With SevenNet-0+D3(BJ) (machine-learned potential), we obtain for S$_{3}$SeSn$_{2}$ (No. 26) (+2% axial strain in the [010] direction) a volume of 23.3 A^3/atom.
With TPSS, we obtain for TaZr (No. 123) a volume of 20.2 A^3/atom.